Calculated properties

Ge1 Mo1 Si1 (space group I4mm, tetragonal), W on the Mo site (W_Mo), 1 out of 9 by PBE -> unit-cell parameter a 3.278 Å, lattice constant c 8.084 Å, average nearest-neighbor distance at the 10-coordinate dopant site 2.680 Å, relative change in volume per atom 0.075 %